compound, space group, theory, DMC correction to the cohesive energy [eV/atom]
CsICl₂, #166, "diffusion Monte Carlo on cohesion (with LDA's fixed nodes, against r2SCAN)", 0.04
ordered Cs₁.₅Li₁.₅As, #166, "diffusion Monte Carlo on cohesion (with LDA's fixed nodes, against r2SCAN+rVV10)", -0.08